Task: estimate the DD-PBE0 on HSE06 geometries result for a defect pair of a Mg dopant on a B site and B on the N site in h-boron nitride (No. 194) (measured cell parameters, net charge +2, electron spin 1/2, defect symmetry close to Cs).
Answer: total spin population on the B atoms 0.74 electrons, total spin population on the Mg atoms 0.07 electrons and total spin population on the N atoms 0.20 electrons